Simulation summary

DFT (PBEsol) run on monoclinic InGa₄AlNAs₅ (Cm, #8) finished: ΔE_f = -0.25 eV atom⁻¹
hybrid DFT (HSE06) run on orthorhombic Hf₂Zr₄TiVN₄ (Imm2, #44) finished: V/N = 14.6 Å³ per atom
DFT (r2SCAN) run on rhombohedral Zn₂SSe (R3m, #160), (0001) biaxial strain, ε = -1% finished: unit-cell edge length a = 3.868 Å, unit-cell edge length c = 19.28 Å, theoretical density = 4.823 g/cm3, average nearest-neighbor distance = 2.353 Å, shortest S–neighbor distance in the first coordination shell = 2.325 Å, largest S–ligand distance in the first coordination shell = 2.353 Å
DFT (LDA) run on NaOsF6 (R-3m) finished: m_h* (harmonic average over directions) = 4.486 m0, maximum local spin moment = 2.015 μ_B
hybrid DFT (HSE06) run on monoclinic Cd₃Sc₃Sb₃SeS₂ (Cm, #8), in the unit cell of Cd₃Sc₃As₃SeS₂ finished: average nearest-neighbor distance = 2.608 Å, average of the 4 shortest interatomic distances from the Sb site = 2.815 Å
DFT (PBEsol) run on orthorhombic Sc₂Co₅IrB₄ (Cmmm, #65) finished: DOS within ~0.4 eV of E_F = 0.555 states/eV per atom, modulus of rigidity (Hill average) = 133.3 GPa, VRH Young's modulus = 338.7 GPa, maximum zone-centre phonon frequency ω_max of the modelled cell = 756.4 cm⁻¹, Hill-averaged Poisson ratio = 0.271, polycrystalline longitudinal sound velocity = 7.179 km/s
DFT (PBEsol) run on SrPd2Zn (R-3m) finished: θ_D from the mean sound velocity = 238.3 K
DFT (PBEsol) run on Ag4Zn2Si2Se3S5 (P1) finished: total (electronic + ionic) dielectric constant = 10.0